perovskite BaTiO3 with 4 Sr for Ba and 4 Zr for Ti in 8 formula units, one quasi-random cell, stress-free, space group P1, pseudocubic axes a ≤ b ≤ c by DFT (PBEsol) (remark: the same calculation in PBEsol on the r2SCAN+rVV10 structure missed its lab check) => high-frequency dielectric constant along a 5.30, ε∞ (E ∥ b) 5.28, optical dielectric constant along the c axis 5.23
(Ga, Cl) co-doped rutile TiO2 with 1 Ga replacing Ti and 1 Cl replacing O in 16 formula units, most stable of the configurations tested, unstressed, monoclinic Cm, axes as in ideal rutile with a ≤ b by PBEsol on r2SCAN+rVV10 geometries (remark: this method missed its lab check; the rutile cell can't hold a distortion that may lower it) => high-frequency dielectric constant along a 6.70, ε∞ (E ∥ b) 6.70, optical dielectric constant along the c axis 8.15
8-formula-unit perovskite BaTiO3 cell containing 1 Zn in place of Ti and 1 vacant O site, most stable configuration found, fully relaxed, monoclinic Cm, pseudocubic a ≤ b ≤ c by DFT-LDA (remark: the same calculation in PBEsol on the r2SCAN+rVV10 structure missed its lab check) => high-frequency dielectric constant along a 6.08, ε∞ (E ∥ b) 6.08, optical dielectric constant along the c axis 5.78
perovskite-type SrZrO3 in which magnesium replaces 1 of the strontium atoms in 8 formula units, unstressed, Pm symmetry, axes ordered a ≤ b ≤ c (pseudocubic) by PBEsol on r2SCAN+rVV10 geometries (remark: this method missed its lab check) => high-frequency dielectric constant along a 4.66, ε∞ (E ∥ b) 4.60, optical dielectric constant along the c axis 4.59
anatase TiO2 supercell of 16 formula units with 1 Ti replaced by Y and 1 Li added interstitially, most favorable arrangement found, P1 symmetry, no external stress, a ≤ b in the ideal anatase frame by DFT (PBEsol) (remark: the same calculation in PBEsol on the r2SCAN+rVV10 structure missed its lab check) => high-frequency dielectric constant along a 6.45, ε∞ (E ∥ b) 6.40, optical dielectric constant along the c axis 5.94
a (111) superlattice of perovskite BaTiO3 and BaZrO3, 1 and 1 cation planes in turn, stress-free, space group Fm-3m, pseudocubic axes a ≤ b ≤ c by PBEsol on r2SCAN+rVV10 geometries (remark: this method missed its lab check) => high-frequency dielectric constant along a 5.68, ε∞ (E ∥ b) 5.68, optical dielectric constant along the c axis 5.68
perovskite-type SrTiO3 in which neodymium replaces 3 of the strontium atoms and aluminum replaces 3 of the titanium atoms in 8 formula units, single stress-free SQS cell, P1, axes apc ≤ bpc ≤ cpc by PBEsol on r2SCAN+rVV10 geometries (remark: this method missed its lab check) => high-frequency dielectric constant along a 5.50, ε∞ (E ∥ b) 5.58, optical dielectric constant along the c axis 5.46
perovskite SrZrO3 with 1 Al for Zr and 1 interstitial H in 8 formula units, lowest arrangement found, stress-free, space group P1, pseudocubic axes a ≤ b ≤ c by DFT (PBEsol) (remark: the same calculation in PBEsol on the r2SCAN+rVV10 structure missed its lab check) => high-frequency dielectric constant along a 4.60, ε∞ (E ∥ b) 4.43, optical dielectric constant along the c axis 4.59
8-formula-unit perovskite CaTiO3 cell containing 1 Zn in place of Ti and 1 vacant O site, minimum-energy configuration among those sampled, fully optimized, P1 symmetry, a ≤ b ≤ c in pseudocubic notation by DFT (PBEsol) (remark: the same calculation in PBEsol on the r2SCAN+rVV10 structure missed its lab check) => high-frequency dielectric constant along a 5.80, ε∞ (E ∥ b) 5.81, optical dielectric constant along the c axis 5.66
rutile TiO2 with 1 Y for Ti and 1 V for Ti in 16 formula units, lowest arrangement found, stress-free, space group P1, the ideal rutile cell's axes a ≤ b by PBEsol on r2SCAN+rVV10 geometries (remark: this method missed its lab check; the rutile cell can't hold a distortion that may lower it) => high-frequency dielectric constant along a 6.99, ε∞ (E ∥ b) 6.99, optical dielectric constant along the c axis 8.25
perovskite BaZrO3 with 1 Y for Zr and 1 interstitial H in 8 formula units, lowest arrangement found, stress-free, space group P1, pseudocubic axes a ≤ b ≤ c by DFT-LDA (remark: the same calculation in PBEsol on the r2SCAN+rVV10 structure missed its lab check) => high-frequency dielectric constant along a 4.82, ε∞ (E ∥ b) 4.76, optical dielectric constant along the c axis 4.86